{"formula": "Pr4MgCo", "sg": "F-43m, no. 216", "xc": "r2SCAN meta-GGA", "bulk modulus K [GPa]": 38}
{"formula": "AgIn8Bi2", "sg": "C2/m, no. 12", "xc": "r2SCAN meta-GGA", "shear modulus [GPa]": 5.1, "Young's modulus [GPa]": 14.7, "lateral contraction ratio ν": 0.43, "crystal density [g/cm^3]": 7.91, "bulk modulus [GPa]": 35.3, "universal anisotropy factor AU": 3.7}
{"formula": "BaSrCa3", "sg": "Cmcm, no. 63", "xc": "r2SCAN meta-GGA", "formation enthalpy [eV atom⁻¹]": 0.02}
{"formula": "Y6Mg23Zn", "sg": "Fm-3m, no. 225", "xc": "r2SCAN meta-GGA", "Y–Zn nearest-neighbor distance [Å]": 2.89, "Mg–Mg nearest-neighbor distance [Å]": 2.92}